{"compound": "Mn11Pb2As6", "space_group": "P-3m1", "method": "r²SCAN", "formation energy [eV per atom]": -0.28}
{"compound": "MoCoPt2", "space_group": "Pmmn", "method": "r²SCAN", "formation energy [eV per atom]": -0.23}
{"compound": "Cu2SiO4", "space_group": "No. 141", "method": "r2SCAN+U", "formation energy [eV per atom]": -1.70}
{"compound": "Li8AgBi3", "space_group": "No. 193", "method": "r2SCAN+rVV10", "formation energy [eV per atom]": -0.53}
{"compound": "gallium monoselenide (GaSe)", "space_group": "No. 205", "method": "vdW-DF-cx", "formation energy [eV per atom]": -0.36, "observed": "GaSe (phase not stated): formation enthalpy -146.4 kJ/mol, or -0.7587 eV/atom (298 K)"}
{"compound": "Ge3Si", "space_group": "No. 115", "method": "r²SCAN", "formation energy [eV per atom]": 0.01}
{"compound": "W3SiN6", "space_group": "No. 187", "method": "r²SCAN", "formation energy [eV per atom]": -0.63}
{"compound": "Fe4CoBe20Al5", "space_group": "No. 82", "method": "r²SCAN", "formation energy [eV per atom]": -0.22}